{"formula": "HgNaCs2F6", "sg": "Fm-3m, no. 225", "case": "4 GPa", "xc": "GGA-PBEsol", "remark": "doubtful: the average over energy may be far from the value at the Fermi level itself, and can even change the other way", "density of states within about 0.2 eV of the Fermi energy [states/eV per atom]": 0.831}
{"formula": "AgPdLu2", "sg": "P4/mmm, no. 123", "case": "constrained to the Sc2PdAg lattice", "xc": "r2SCAN meta-GGA", "avg. NN distance rNN [Å]": 2.888, "avg. NN distance at the Lu site (14 neighbors) [Å]": 3.099}
{"formula": "Y4S4TeSe", "sg": "C2/m", "xc": "HSE06 hybrid DFT", "highest zone-center phonon frequency of the computed cell [cm^-1]": 320.7, "alloy formation enthalpy from the Immm parent compounds Y2S2Se and Y2S2Te [meV/atom]": 11.56}
{"formula": "ZrHfMg2N4", "sg": "P2/m, no. 10", "case": "+2.4% (010) biaxial strain", "xc": "r2SCAN meta-GGA", "cell parameter a [Å]": 5.565, "length of lattice vector b [Å]": 3.167, "lattice parameter c [Å]": 5.663, "density [g/cc]": 6.621, "avg. NN distance rNN [Å]": 2.240, "shortest Zr–neighbor distance in the first coordination shell [Å]": 2.226}
{"formula": "Ti2CN4", "sg": "P-3m1, no. 164", "xc": "r2SCAN meta-GGA", "θD^el [K]": 429.7}
{"formula": "TaAlO4", "sg": "Cmmm, no. 65", "xc": "r2SCAN meta-GGA", "highest zone-center phonon frequency of the computed cell [cm^-1]": 859.7}
{"formula": "HgTlCsS2", "sg": "P2/c, no. 13", "xc": "GGA-PBEsol", "ε∞ (isotropic average)": 5.381, "directionally averaged long-wavelength refractive index": 2.320}
{"formula": "Lu4Cu4O4SSe3", "sg": "P4mm", "xc": "GGA-PBEsol", "volume per atom [Å3/atom]": 15.0}
{"formula": "MgCu2GeTe4", "sg": "I-42m, no. 121", "xc": "MS2", "remark": "doubtful", "electron band mass [m_0]": 0.06}
{"formula": "KSePS", "sg": "Cc, no. 9", "xc": "HSE06 hybrid DFT", "mh* (harmonic average over directions) [m_0]": 1.782, "highest zone-center phonon frequency of the computed cell [cm^-1]": 562.6}
{"formula": "CuAl3", "sg": "Pm-3m", "xc": "PET-OMAD-S (machine-learned potential)", "E_form [eV/atom]": -0.03}
{"formula": "WCaO4", "sg": "P2/c, no. 13", "xc": "HSE06 hybrid DFT", "calculated energy gap [eV]": 4.97}
{"formula": "Cs2Mg2AsSb", "sg": "P4mm", "xc": "r2SCAN meta-GGA", "lowest ω_opt(Γ) (< 0 if imaginary) [cm^-1]": 53.59}
{"formula": "Ta2Mo3", "sg": "I4/mmm", "xc": "GGA-PBEsol", "basal-plane ρλ [10⁻¹⁶ Ω m²]": 7.029, "ρλ figure of merit for c-axis transport [10⁻¹⁶ Ω m²]": 9.014, "Poisson's ratio (Hill)": 0.315, "polycrystalline longitudinal sound velocity [km/s]": 5.450, "S-wave velocity of the polycrystalline material [km/s]": 2.833, "θD^el [K]": 373.6}
{"formula": "LaIrZn", "sg": "P-6m2", "case": "+2.4% uniaxial strain along [1-100]", "xc": "PET-MAD-S 1.6 (machine-learned potential)", "remark": "without LO-TO splitting", "maximum zone-center phonon frequency (no LO-TO splitting) [cm^-1]": 209}
{"formula": "Ba2OTe", "sg": "P4/nmm, no. 129", "case": "shear strain of +4.5% between the [001] and [100] directions", "xc": "r2SCAN meta-GGA", "remark": "without LO-TO splitting", "maximum zone-center phonon frequency (no LO-TO splitting) [cm^-1]": 372}